First-principles data

V_O + H near the interface of a-Al2O3 on a-SiO2, 1.2 Å from interface 1 on the amorphous Al2O3 side | r2SCAN (remark: one site in one model; shallow levels aren't counted; the passivant doesn't stay bonded at the defect; includes a wider rearrangement of the stack) | stable charge state at the a-Al2O3 VBM 3 e | charge state of lowest formation energy at the conduction band minimum of amorphous Al2O3 -1 e